Computed values

Si (Fd-3m, cubic), 90-degree Shockley partial, Burgers vector 1/6⟨112⟩, line along ⟨110⟩, glide plane (111), core structure: glide set, with the single-period reconstruction, dipole array with cores 19 Å apart by DFT-r2SCAN (remark: not checked against measurements) → d<sub>min</sub>(Si-Si) at the core 2.31 angstrom, maximum Si–Si bond length at the dislocation core 2.45 angstrom